First-principles data

dissociation of adsorbed CH3OH into adsorbed CH3O and H on N(CH3)2-precovered Mo(110) (4.5 N(CH3)2 per nm²), 1.12 nm² surface supercell; r2SCAN+rVV10//rev-vdW-DF2 (remark: the same calculation in rev-vdW-DF2 missed its lab check on clean surfaces' barriers; the layer rearranges into a higher form than its reference, and a lower one may exist; any barrier to entering the layer is left out); energy of the transition state relative to the gas-phase reactant: -0.16 eV
reaction Ru(cymene)(chd)* → Ru(chd)* + cymene* on Ru(10-15) precovered with 5.9 NH per nm², 1.69 nm² cell, chd: 1,3-cyclohexadiene, cymene: p-cymene; r2SCAN+rVV10//rev-vdW-DF2 (remark: the same calculation in rev-vdW-DF2 missed its lab check on clean surfaces' barriers; the barrier may be far too high, as the path may not begin at the reactant's lowest pose; the layer rearranges into a higher form than its reference, and a lower one may exist; the search may have missed a lower arrangement of the layer); energy of the transition state relative to the gas-phase reactant: -1.68 eV
the reaction Rh(CH2CHCH2)3* → Rh(CH2CHCH2)2* + CH2CHCH2* on Rh(211) precovered with 7.3 CO per nm², 1.78 nm² cell; r2SCAN+rVV10//rev-vdW-DF2 (remark: the same calculation in rev-vdW-DF2 missed its lab check on clean surfaces' barriers; any barrier to entering the layer is left out; the slab's lower magnetic state isn't used); energy of the transition state relative to the gas-phase reactant: -3.25 eV